DFT results

With r2SCAN+rVV10, we obtain for the etch step (*O)SiF3 + CF4(g) → *OCF3 + SiF4(g) (CF4 breaking the last Si-O back bond; once the site has reacted with 1 HF) on F-terminated α-quartz SiO2(0001) (9.7 F/nm²) (1.44 nm² cell) a length of the newly formed O–C bond in the product of 1.33 Å.